In2Te5(II) (space group C2/c), sheet, 1 layer; r2SCAN+D3(BJ) (remark: doubtful: the cells may differ in a second way, such as a distortion that only some of them made, so their differences needn't come from the stated change); hole effective mass (harmonic mean over directions) 0.835 m_0
cubic HfZrRuCo (space group F-43m, no. 216), (110) surface, 9.0 Å film; DFT-LDA; near-Fermi-level density of states (DOS, window half-width ≈ 0.2 eV) 0.646 states/eV per atom; largest atomic spin magnetic moment 0.003 μB